{"compound": "(101) surface of α-cristobalite SiO₂ with a single-silanol density of 4.9 nm⁻²", "system": "O atom (bonded to C and Al; accepting an H bond from O; one of 2 alike) of intact adsorbed Al(OiPr)3, coverage = 0.61/nm2", "method": "r²SCAN ΔSCF on r²SCAN+rVV10 geometries", "remark": "its lab check passed, but had no case like this", "O 1s XPS binding energy referred to the vacuum level of the surface before adsorption and calibrated to a single measured peak [eV]": 536.53, "O 1s binding energy shift relative to the substrate peak [eV]": -1.45, "O 1s core-level shift excluding final-state screening, relative to the same line of the substrate [eV]": -1.16, "relaxation contribution to the O 1s chemical shift with respect to the substrate peak [eV]": -0.29}
{"compound": "hydroxyl-covered (0001) face of alpha-Al₂O₃ bearing 15.3 bridged OH groups per square nanometre", "system": "surface O atom (bonded to 2 Al, and to Zr of the adsorbate; level with the adsorbate-free surface's top heavy atom; one of 2 alike) beside the adsorbed product of the step O-H* + O-Zr(NMe2)3* → (O)2Zr(NMe2)2* + HNMe2 (earlier: Zr(NMe2)4 binds at O-H and loses NMe2 as HNMe2), coverage = 0.73/nm2", "method": "HSE06 ΔSCF on r²SCAN+rVV10 geometries", "remark": "its lab check passed, but had no case like this; the product may have lower forms", "O 1s XPS binding energy referred to the vacuum level of the surface before adsorption and calibrated to a single measured peak [eV]": 533.94, "O 1s binding energy shift relative to the substrate peak [eV]": -0.21}
{"compound": "bare monoclinic HfO2(-111)", "system": "surface O atom (bonded to 2 Hf, and to Si of the adsorbate; 0.1 Å above the adsorbate-free surface's top heavy atom) beside reacted SiMe2(NMe2)2 (split into C4H12NSi (on Hf and O) and C2H6N (on Hf)), coverage 0.76 per nm²", "method": "HSE06 ΔSCF on r²SCAN+rVV10 geometries", "remark": "its lab check passed, but had no case like this; other products may be lower", "O 1s XPS binding energy referred to the vacuum level of the surface before adsorption and calibrated to a single measured peak [eV]": 536.37, "O 1s binding energy shift relative to the substrate peak [eV]": 0.89}